MACE-MPA-0 (machine-learned potential) gives KLaO6Zr2 (#121) a formation energy per atom of -3.29 eV per atom.
GGA-PBEsol gives CaO9Pb2Ta3 (#123) (biaxially strained by +1% in the (001) plane) a volume per atom of 13.2 Å³ per atom.
GGA-PBE gives Fe5B2Si (I4/mcm) (-0.8% biaxial strain in the (001) plane) a strain along the (001) plane normal of 0.800 %.
HSEsol gives α-sodium disulfide a calculated min. direct gap of 2.761 eV.